crystal & method & remark & result \\
\hline
WB$_2$ (0001)/PtS$_2$ (0001) & r2SCAN+rVV10 & this method failed a lab check: work of separation & work of separation 2.83 J/m² \\
ZrPtGe (001)/CdO (100) & r2SCAN+rVV10 & - & shortest distance across 2.01 Å; interface dipole 0.40 eV \\
NiAs (10-11)/TlErS$_2$ (0001) & r2SCAN+rVV10 & this method failed a lab check: work of separation & work of separation 0.63 J/m² \\
SiGe (100)/Mg$_2$Au interface & r2SCAN with HSE06 band edges & this method failed its lab check & electron barrier 0.61 eV; hole barrier 0.42 eV \\
AgInSe$_2$ (101)/HgCdTe$_2$ (100) [zincblende (110)] & r2SCAN+rVV10 & - & work of separation 0.53 J/m²; shortest distance across 2.70 Å; interface dipole 0.40 eV \\
amorphous SiO2/largely crystalline HfO2 with an oxide layer of 75% Be and 25% Ta & r2SCAN with HSE06's opening & a learned potential made the glass & calculated slab gap 4.857 eV \\
GaN covered by Zr$_{0.7}$Si$_{0.3}$O$_{1.71}$N$_{0.19}$ & dielectric-dependent PBE0 & a learned potential made the glass & calculated insulator gap 5.682 eV \\
Ru (0001) on top of Mg-terminated KMgF$_3$ (001) (cubic perovskite type) & r2SCAN+rVV10 with HSE06 band edges & - & electron barrier 4.54 eV \\
Hg0.125Mg0.875Te/CdS0.125Se0.25Te0.625 on CdTe(001) & HSE06 + spin-orbit coupling & - & electron barrier from the first layer into the second -1.035 eV; hole barrier from the first layer into the second -0.360 eV; calculated first layer's gap 2.456 eV; calculated second layer's gap 1.060 eV \\
1L WSSe (S side down) on a Ru (0001) electrode & r2SCAN+rVV10 with HSE06 band edges & this method failed a lab check: a barrier's change between two contacts, against spectra & electron barrier 0.675 eV; hole barrier 1.255 eV \\
ScNbO$_4$ (010)/RuIn$_3$ (001) & r2SCAN+rVV10 with HSE06 band edges & - & valence offset (film less substrate) -4.16 eV; conduction offset (film less substrate) 0.42 eV \\
AlAs (111)A/CaAgP (10-10) & r2SCAN+rVV10 with HSE06 band edges & - & valence offset (film less substrate) -1.06 eV; conduction offset (film less substrate) 0.78 eV \\